First-principles data

- barium magnesium zinc phosphide (BaMgZn₅P₂) (P4/mmm): MACE-MPA-0 (machine-learned potential) formation energy -0.31 eV/atom
- cobalt nickel molybdenum oxide (Co₂NiMoO₆) (R3): optB88-vdW formation energy -1.48 eV/atom
- Ag5Pd5Sn2 (Pmmm): HSE06 hybrid DFT (remark: doubtful: it includes the strain energy of another functional's geometry) formation energy -0.28 eV/atom
- yttrium hafnium antimonide (YHfSb) (P4/nmm): HSE06 hybrid DFT (remark: doubtful: it includes the strain energy of another functional's geometry) formation energy -0.88 eV/atom